First-principles data

crystal, space group, theory, result
In2V2O7, "C2/m, #12", r2SCAN+rVV10, crystal elongation from the Wulff construction 1.088; flatness of the equilibrium crystal shape 1.03; area fraction of the dominant facet family in the Wulff shape 22 %; ⟨γ⟩_Wulff 1.05 J/m2; formation energy ΔE_f for a 5 nm crystallite -2.189 eV/atom
BaSrLaBiO6, "P-1, #2", r2SCAN+rVV10, crystal elongation from the Wulff construction 1.04; flatness of the equilibrium crystal shape 1.04; area fraction of the dominant facet family in the Wulff shape 15 %; ⟨γ⟩_Wulff 1.11 J/m2; formation energy ΔE_f for a 5 nm crystallite -2.508 eV/atom; ECS sphericity 0.94